Computed values

At the r2SCAN level, B2FeTa2 (P4/mbm, tetragonal) shows a closest B–B contact distance of 1.80 Å, a nearest-neighbour Fe–B distance of 2.39 Å and a nearest-neighbour Ta–B distance of 2.39 Å. At the r2SCAN level, B2Rh5ZnZr2 (P4/mbm, tetragonal) shows an average Bader charge of Zr of 1.77 e, an average Bader charge of Rh of -0.69 e, an average Bader charge of Zn of 0.27 e and an average Bader charge of B of -0.18 e.